Q: What does SOGGA give for the strontium scandium tantalum oxide Sr2ScTaO6 (P4/mmm)?
A: The frequency of the lowest Γ-point optical mode (negative values denote imaginary frequencies) is -137.6 1/cm, the average electronic part of the relative permittivity is 4.831, the polarization-averaged long-wavelength refractive index is 2.198 and the optical anisotropy Δn (n_e − n_o) is 0.017.